Simulation summary

Formula, Space group, Method, Result
Rb8Bi2Se, Immm, r2SCAN+rVV10, per-atom electron population of the occupied Se(4p) states 5.4; DOS-weighted average of E − E_VBM over occupied Se 4p states -1.94 eV
SnMgBa2Se5, "Cmc21, orthorhombic", r2SCAN+rVV10, per-atom electron population of the occupied Ba(5p) states 6.0; DOS-weighted average of E − E_VBM over occupied Ba 5p states -12.20 eV; per-atom electron population of the occupied Sn(5s) states 1.3; DOS-weighted average of E − E_VBM over occupied Sn 5s states -8.22 eV; per-atom electron population of the occupied Sn(5p) states 2.1; per-atom electron population of the occupied Se(4p) states 5.0
ZrAlB4, P6/mmm, r2SCAN meta-GGA, per-atom electron population of the occupied Zr(4d) states 2.9; Zr 4d-band center vs. EF (occupied states) -3.22 eV; per-atom electron population of the occupied Al(3p) states 1.4; Al 3p-band center vs. EF (occupied states) -8.10 eV; per-atom electron population of the occupied B(2p) states 2.6; B 2p-band center vs. EF (occupied states) -5.01 eV
Ag4BiF8, R-3m, r2SCAN meta-GGA, per-atom electron population of the occupied Ag(4d) states 9.8; Ag 4d-band center vs. EF (occupied states) -1.94 eV; per-atom electron population of the occupied Bi(6s) states 1.9; Bi 6s-band center vs. EF (occupied states) -8.73 eV; per-atom electron population of the occupied Bi(6p) states 1.0; Bi 6p-band center vs. EF (occupied states) -5.26 eV
AlZn2MgLa, "I-4m2, tetragonal", r2SCAN meta-GGA, per-atom electron population of the occupied La(5d) states 2.6; La 5d-band center vs. EF (occupied states) -1.63 eV; per-atom electron population of the occupied La(4f) states 0.1; La 4f-band center vs. EF (occupied states) -1.28 eV; per-atom electron population of the occupied Zn(3d) states 9.9; Zn 3d-band center vs. EF (occupied states) -7.26 eV
PdSrAs, "P63/mmc, hexagonal", r2SCAN meta-GGA, per-atom electron population of the occupied Pd(4d) states 9.4; Pd 4d-band center vs. EF (occupied states) -2.76 eV; per-atom electron population of the occupied As(4s) states 1.7; As 4s-band center vs. EF (occupied states) -10.70 eV; per-atom electron population of the occupied As(4p) states 4.2; As 4p-band center vs. EF (occupied states) -2.42 eV
C18H28Br2, P-1, r2SCAN+rVV10, per-atom electron population of the occupied C(2p) states 3.2; per-atom electron population of the occupied H(1s) states 0.7; DOS-weighted average of E − E_VBM over occupied H 1s states -4.35 eV; per-atom electron population of the occupied Br(4p) states 5.1; DOS-weighted average of E − E_VBM over occupied Br 4p states -2.23 eV
VNdGe3, "P63/mmc, hexagonal", r2SCAN meta-GGA, per-atom electron population of the occupied Nd(5d) states 2.2; Nd 5d-band center vs. EF (occupied states) -3.36 eV; per-atom electron population of the occupied V(3d) states 4.0; V 3d-band center vs. EF (occupied states) -1.64 eV; per-atom electron population of the occupied Ge(4s) states 1.4; Ge 4s-band center vs. EF (occupied states) -8.87 eV
ordered K0.75Na0.25Si, "P21/c, monoclinic", r2SCAN meta-GGA, per-atom electron population of the occupied K(3p) states 6.0; DOS-weighted average of E − E_VBM over occupied K 3p states -14.63 eV; per-atom electron population of the occupied Si(3p) states 3.1; DOS-weighted average of E − E_VBM over occupied Si 3p states -1.69 eV
HoTbRb2Te4, "P2/m, monoclinic", r2SCAN+rVV10, per-atom electron population of the occupied Te(5p) states 4.8; DOS-weighted average of E − E_VBM over occupied Te 5p states -1.71 eV
Cs2NiAtO6, C2/m, r2SCAN+U, per-atom electron population of the occupied O(2p) states 4.9; DOS-weighted average of E − E_VBM over occupied O 2p states -2.05 eV
In4PtNiSr2, "Amm2, orthorhombic", r2SCAN meta-GGA, per-atom electron population of the occupied Ni(3d) states 9.0; Ni 3d-band center vs. EF (occupied states) -1.50 eV; per-atom electron population of the occupied Pt(5d) states 9.2; Pt 5d-band center vs. EF (occupied states) -3.27 eV; per-atom electron population of the occupied In(5s) states 1.3; In 5s-band center vs. EF (occupied states) -5.64 eV
Al2ZrSc5, "Pbam, orthorhombic", r2SCAN meta-GGA, per-atom electron population of the occupied Sc(3d) states 1.8; Sc 3d-band center vs. EF (occupied states) -1.20 eV; per-atom electron population of the occupied Zr(4d) states 3.3; Zr 4d-band center vs. EF (occupied states) -1.25 eV; per-atom electron population of the occupied Al(3p) states 2.7; Al 3p-band center vs. EF (occupied states) -1.98 eV
W2Ca3Si3O12, "Ia-3d, cubic", r2SCAN+U, per-atom electron population of the occupied W(5d) states 4.0; DOS-weighted average of E − E_VBM over occupied W 5d states -2.84 eV; per-atom electron population of the occupied Si(3p) states 0.9; DOS-weighted average of E − E_VBM over occupied Si 3p states -6.33 eV; per-atom electron population of the occupied O(2p) states 5.2; DOS-weighted average of E − E_VBM over occupied O 2p states -4.73 eV
AlBa4Ge3, "Pmm2, orthorhombic", r2SCAN meta-GGA, per-atom electron population of the occupied Ba(5p) states 6.0; Ba 5p-band center vs. EF (occupied states) -14.14 eV; per-atom electron population of the occupied Al(3p) states 2.6; Al 3p-band center vs. EF (occupied states) -1.93 eV; per-atom electron population of the occupied Ge(4s) states 1.6; Ge 4s-band center vs. EF (occupied states) -8.05 eV
Ir4NdB4, "P42/n, tetragonal", r2SCAN meta-GGA, per-atom electron population of the occupied Nd(5d) states 2.1; Nd 5d-band center vs. EF (occupied states) -3.43 eV; per-atom electron population of the occupied Ir(5d) states 7.8; Ir 5d-band center vs. EF (occupied states) -4.04 eV; per-atom electron population of the occupied B(2p) states 2.5; B 2p-band center vs. EF (occupied states) -5.32 eV
Cs2MnF6 (cesium hexafluoromanganate(IV)), "Fm-3m, cubic", r2SCAN+U, per-atom electron population of the occupied Cs(5p) states 6.0; DOS-weighted average of E − E_VBM over occupied Cs 5p states -4.23 eV; per-atom electron population of the occupied Mn(3d) states 4.6; DOS-weighted average of E − E_VBM over occupied Mn 3d states -3.08 eV; per-atom electron population of the occupied F(2p) states 5.6; DOS-weighted average of E − E_VBM over occupied F 2p states -1.61 eV
Ga6In2Mg, "P6/mmm, hexagonal", r2SCAN meta-GGA, per-atom electron population of the occupied Ga(4p) states 2.0; Ga 4p-band center vs. EF (occupied states) -3.59 eV
Rh2Ca2Sr3, "C2/m, monoclinic", r2SCAN meta-GGA, per-atom electron population of the occupied Rh(4d) states 9.1; Rh 4d-band center vs. EF (occupied states) -1.52 eV
Sn7Co2Y3, "Cmmm, orthorhombic", r2SCAN meta-GGA, per-atom electron population of the occupied Sn(5p) states 2.7; Sn 5p-band center vs. EF (occupied states) -3.22 eV
Y2NiAl7, I41md, r2SCAN meta-GGA, per-atom electron population of the occupied Y(4d) states 2.2; Y 4d-band center vs. EF (occupied states) -2.39 eV; per-atom electron population of the occupied Ni(3d) states 9.0; Ni 3d-band center vs. EF (occupied states) -2.32 eV; per-atom electron population of the occupied Al(3p) states 2.3; Al 3p-band center vs. EF (occupied states) -3.56 eV
SnPd2Ti2, "R-3m, rhombohedral", r2SCAN meta-GGA, per-atom electron population of the occupied Sn(5p) states 3.2; Sn 5p-band center vs. EF (occupied states) -3.49 eV
ordered ZnGe0.5Si0.5As2, "I-4, tetragonal", r2SCAN meta-GGA, per-atom electron population of the occupied As(4s) states 1.7; DOS-weighted average of E − E_VBM over occupied As 4s states -11.07 eV; per-atom electron population of the occupied As(4p) states 4.0; DOS-weighted average of E − E_VBM over occupied As 4p states -3.10 eV
Co2AlB2, P4/mbm, r2SCAN meta-GGA, per-atom electron population of the occupied Co(3d) states 7.9; Co 3d-band center vs. EF (occupied states) -2.79 eV; per-atom electron population of the occupied Al(3p) states 2.1; Al 3p-band center vs. EF (occupied states) -6.17 eV; per-atom electron population of the occupied B(2p) states 2.7; B 2p-band center vs. EF (occupied states) -5.78 eV